ωB97M-V//ωB97X-D3(BJ) predicts that gaseous Ir(NMe2)2 (name: bis(dimethylamido)iridium) (remark: spin-contaminated) has a Ir 5d share of the orbital emptied by vertical ionization of 100 % and a root-mean-square radius of the orbital emptied by vertical ionization of 1.0 Å.
ωB97M-V//ωB97X-D3(BJ) predicts that gaseous IrCp(NCMe) (name: (acetonitrile)(cyclopentadienyl)iridium) has a Ir 5d share of the orbital emptied by vertical ionization of 38 %, a C 2p share of the orbital emptied by vertical ionization of 33 %, a Ir 6s share of the orbital emptied by vertical ionization of 22 %, a share of the orbital emptied by vertical ionization that lies outside the free atoms' occupied shells of 5 % and a root-mean-square radius of the orbital emptied by vertical ionization of 1.9 Å.
ωB97M-V//ωB97X-D3(BJ) gives gaseous Ir(cod) (name: (1,5-cyclooctadiene)iridium) a Ir 5d share of the orbital emptied by vertical ionization of 55 %, a C 2p share of the orbital emptied by vertical ionization of 34 %, a share of the orbital emptied by vertical ionization that lies outside the free atoms' occupied shells of 7 % and a root-mean-square radius of the orbital emptied by vertical ionization of 1.7 Å.
ωB97M-V//ωB97X-D3(BJ) predicts that gaseous IrMeCl (name: chloro(methyl)iridium) (remark: a ground state's spin is unsure; not a one-electron transition, so may not be a spectrum's first strong band) has a Ir 5d share of the orbital emptied by vertical ionization of 84 %, a Cl 3p share of the orbital emptied by vertical ionization of 15 % and a root-mean-square radius of the orbital emptied by vertical ionization of 1.4 Å.